r²SCAN predicts that Ni substituting for Si at the (114)[1-10] symmetric tilt grain boundary in C11b WSi2 (substituting for Si 1.7 Å from the boundary plane, one solute atom per 0.82 nm²) (remark: not checked against measurements) has an energy change on moving the solute from a substitutional site in bulk WSi2 to the segregation site of -1.16 eV.